Hf₂CN₄ in P3̄m1 by SevenNet-0 (machine-learned potential) => minimum optical phonon frequency ω_min at the Γ point (imaginary modes negative) 91.83 1/cm